Simulation summary

r²SCAN run on Ba2Ca5 (I4/mmm) finished: density = 2.27 g/cm³, cohesive energy = 2.04 eV/atom